Simulation summary

Formula & Space group & Case & Theory & Remark & Formation energy [eV] \\
\hline
Hf2PdNi3Al2 & P-4m2 & neutral Al-on-Hf antisite, 32-atom cell, from the pure elements & r²SCAN & - & 0.4 \\
Ga$_{4}$Al$_{2}$P$_{3}$Sb$_{3}$ & Pm & neutral missing Sb atom (VSb) (next to 2 Al and 2 Ga), pure-element reservoirs, 24-atom supercell & PBEsol+D4 & - & 2.6 \\
Rb$_{3}$CrH$_{6}$ & Fm$\bar{3}$m & neutral missing Rb atom (VRb) (6-fold site), pure-element reservoirs, 40-atom supercell & LDA & doubtful: it includes the strain energy of another functional's geometry & 2.2 \\
Cd$_{5}$S$_{3}$Te$_{2}$ & Cm & neutral missing S atom (VS) (site 2 of 3), pure-element reservoirs, 30-atom supercell & vdW-DF3-opt2 & doubtful: it includes the strain energy of another functional's geometry & 2.8 \\
Ti4Nb3Pd & Pmmm & neutral Ti-on-Nb antisite (8-fold site), 32-atom cell, from the pure elements & HSE06 & doubtful: it includes the strain energy of another functional's geometry & -0.3 \\
V$_{4}$Cr$_{2}$Mn$_{3}$ & P$\bar{3}$m1 & neutral vanadium-on-Cr antisite, pure-element reservoirs, 36-atom supercell & PBEsol & - & -0.1 \\
NbW3 & P42/mmc & neutral W-on-Nb antisite, 32-atom cell, Nb-rich & r²SCAN & - & 0.0 \\
ScPt$_{2}$Ag & I4/mmm & neutral Ag-on-Pt antisite (AgPt), pure-element reservoirs, 32-atom supercell & r²SCAN & - & 1.1 \\
marcasite FeS$_{2}$ & - & neutral native Fe interstitial (Fe$_{\mathrm{i}}$), 24-atom supercell, Fe-rich conditions & SCAN & doubtful: it includes the strain energy of another functional's geometry & 3.0 \\
SrTe$_{2}$ & I4/mcm & neutral missing Sr atom (VSr), 48-atom supercell, Te-rich conditions & r²SCAN & - & 0.8 \\
Sn$_{3}$Si$_{4}$C$_{3}$ & Cm & neutral C-on-Si antisite (CSi) (next to 4 Si), pure-element reservoirs, 30-atom supercell & PET-MAD-S 1.6 (machine-learned potential) & - & -0.2 \\
TaNbV$_{2}$O$_{10}$ & P1 & neutral missing O atom (Va$_{\mathrm{O}}$) (site 1 of 10), pure-element reservoirs, 28-atom supercell & SOGGA & doubtful: it includes the strain energy of another functional's geometry & 2.1 \\
Ti$_{5}$Ge$_{3}$N & P6$_{3}$/mcm & neutral missing Ti atom (VTi) (8-fold site), pure-element reservoirs, 36-atom supercell & PET-OMat-S (machine-learned potential) & - & 1.9 \\
La$_{2}$TiIr$_{4}$P$_{3}$ & P$\bar{4}$m2 & neutral Ar in an interstitial position (Ar$_{\mathrm{i}}$), pure-element reservoirs, 30-atom supercell & PBEsol & - & 8.7 \\
La$_{3}$InSn$_{3}$ & P$\bar{1}$ & neutral missing La atom (VLa) (7-fold site), pure-element reservoirs, 28-atom supercell & r²SCAN & - & 2.9 \\
Ag$_{7}$Cu & I4/mmm & neutral native Cu interstitial (Cu$_{\mathrm{i}}$), 32-atom supercell, Ag-rich conditions & r²SCAN & - & 1.5 \\
Ca$_{2}$BiSb & R3m & neutral native Bi interstitial (Bi$_{\mathrm{i}}$), pure-element reservoirs, 32-atom supercell & r²SCAN & - & 0.9 \\
BiRu2AlO6 & R3 & neutral Ru vacancy (site 2 of 2), 40-atom cell, from the pure elements & PBEsol & - & -1.6 \\
BaPdSn$_{3}$ & I4mm & neutral native Pd interstitial (Pd$_{\mathrm{i}}$), pure-element reservoirs, 25-atom supercell & PBEsol & - & -0.1 \\
ZrTi4VN6 & P1 & neutral Ti vacancy (site 3 of 4), 36-atom cell, from the pure elements & vdW-DF-cx & doubtful: it includes the strain energy of another functional's geometry & 3.5 \\
Pt$_{2}$NiCu$_{9}$ & Cmmm & neutral missing Cu atom (VCu) (site 3 of 4), pure-element reservoirs, 24-atom supercell & HSE06 & doubtful: it includes the strain energy of another functional's geometry & 1.4 \\
Mo2CrIr5 & Amm2 & neutral Cr-on-Mo antisite (next to 2 Cr, 8 Ir and 2 Mo), 32-atom cell, from the pure elements & r²SCAN & - & 0.5 \\
Au$_{3}$Ag$_{2}$Bi$_{3}$ & P6$_{3}$/mcm & neutral Au-on-Ag antisite (AuAg), pure-element reservoirs, 32-atom supercell & PBEsol & - & 0.0 \\
Sr$_{2}$IrCoSi$_{2}$ & P$\bar{4}$m2 & neutral missing Si atom (VSi), pure-element reservoirs, 24-atom supercell & r²SCAN & - & 3.4 \\
LaRh$_{2}$ZnSi & P4/nmm & neutral missing Si atom (VSi), pure-element reservoirs, 30-atom supercell & HSE06 & doubtful: it includes the strain energy of another functional's geometry & 3.6 \\
Ti6CuGa2 & P-62m & neutral Ti vacancy (12-fold site), 27-atom cell, from the pure elements & PET-OMat-S (machine-learned potential) & - & 2.0 \\
MoSiC$_{2}$ & P1 & neutral Si-on-Mo antisite (SiMo) (site 1 of 3), pure-element reservoirs, 24-atom supercell & PBEsol & doubtful: it relaxed to a cell whose proportions differ from the given one's by over 8% & 0.4 \\
La$_{2}$CuZn$_{4}$Ga$_{3}$ & P$\bar{4}$m2 & neutral missing Ga atom (VGa) (5-fold site), pure-element reservoirs, 30-atom supercell & PBEsol & - & 2.0 \\
Ca$_{2}$ZnSn & P4/mmm & neutral native Ca interstitial (Ca$_{\mathrm{i}}$), pure-element reservoirs, 32-atom supercell & vdW-DF2 & doubtful: it includes the strain energy of another functional's geometry & 2.1 \\
W3MoS6Te2 & P-6m2 & neutral Te-on-W antisite (next to 6 S), 36-atom cell, from the pure elements & LDA & doubtful: it includes the strain energy of another functional's geometry & 5.0 \\
Si$_{8}$Ge$_{5}$Sn$_{3}$ & P1 & neutral missing Ge atom (VGe) (site 2 of 5), pure-element reservoirs, 32-atom supercell & PBEsol & - & 2.3 \\
Hf$_{3}$Pt$_{2}$NiAl$_{3}$ & P31m & neutral Pt-on-Hf antisite (PtHf), pure-element reservoirs, 27-atom supercell & MACE-MPA-0 (machine-learned potential) & - & 0.7 \\